DFT results

At the LDA level, YScP2 (P4/mmm) shows a heat of formation of -1.64 eV atom⁻¹.

At the PBEsol level, hexagonal MoSb (No. 187) shows a heat of formation of 0.22 eV atom⁻¹.

At the PET-MAD-S 1.6 (machine-learned potential) level, rhombohedral Ga4BAs2Sb3 (No. 160) shows a heat of formation of -0.14 eV atom⁻¹.

According to PBEsol, monoclinic Sn3HfO8 (No. 10) has a heat of formation of -2.24 eV atom⁻¹.